DFT results

Calculations on Ni(cyclo[CCHCHCHCH])Cp adsorbed on Ni/Si-terminated NiSi(010) (axes b < a < c) with rev-vdW-DF2 (remark: an adsorbate's ring lies on the surface, and has nearly left its metal) yield an adsorbate net charge from Bader charge analysis of -2.12 e, a work function shift on adsorption at 1 adsorbate per 1.73 nm² of -0.67 eV and a highest unscaled harmonic adsorbate frequency ω_max of 3128 cm^-1.